First-principles data

According to LDA, NiPt2Ru3 in #123 (+1.5% isotropic strain within the (100) plane) has an average DOS within approximately ±0.2 eV of the Fermi level of 1.334 states/eV per atom, an energy relative to the unstrained structure of 10.83 meV atom⁻¹ and a mean in-plane stress σ_∥ (positive = tensile) of 8.309 GPa.

According to PBEsol, SnInZn2Ba in #119 has an average DOS within approximately ±0.2 eV of the Fermi level of 0.387 states/eV per atom, a G_H of 28.50 GPa, a Hill Young's modulus E_H of 71.71 GPa, a c11 of 74.91 GPa, a c12 of 25.37 GPa and a c13 of 42.16 GPa.

At the WC level, SnPb2SrO in #123 (same cell size and shape as Ba2SrSnO) (remark: doubtful) shows an average DOS within approximately ±0.2 eV of the Fermi level of 0.288 states/eV per atom.

According to LAK, Pd2CaP2 in #123 has an average DOS within approximately ±0.2 eV of the Fermi level of 0.311 states/eV per atom.

According to OFR2, γ-Rh2SrAs2 (+1.2% uniaxial deformation along [001]) has an average DOS within approximately ±0.2 eV of the Fermi level of 0.587 states/eV per atom, an energy relative to the unstrained structure of 0.181 meV atom⁻¹ and a uniaxial stress (+ tensile, − compressive) of 0.680 GPa.

At the BEEF-vdW level, ordered CuSn0.5Si0.5P2 in #82 shows an average DOS within approximately ±0.2 eV of the Fermi level of 0.525 states/eV per atom.

According to LDA, Heusler AlNi2Ta has an average DOS within approximately ±0.2 eV of the Fermi level of 0.584 states/eV per atom and a ⟨v_F⟩ of 3.520 10⁵ m/s.

At the HSE06 level, ordered Hf0.5Ti0.5Nb4 in #65 (+1.5% isotropic strain within the (010) plane) shows an average DOS within approximately ±0.2 eV of the Fermi level of 1.139 states/eV per atom.

At the TPSS level, Ta3Sn in Pm-3n (-1.5% uniaxial strain along [111], other dimensions held) shows an average DOS within approximately ±0.2 eV of the Fermi level of 1.159 states/eV per atom.

According to r2SCAN, Hf4AlN4 in #87 (16 GPa) has an average DOS within approximately ±0.2 eV of the Fermi level of 0.374 states/eV per atom.

At the AM05 level, Ta3Ru in P4/mmm shows an average DOS within approximately ±0.2 eV of the Fermi level of 0.434 states/eV per atom and a ⟨v_F⟩ of 5.590 10⁵ m/s.

At the HSE06 level, CuPtAl2 in Cmmm (on the lattice of IrPtAl2) shows an average DOS within approximately ±0.2 eV of the Fermi level of 0.225 states/eV per atom and a ⟨v_F⟩ of 9.644 10⁵ m/s.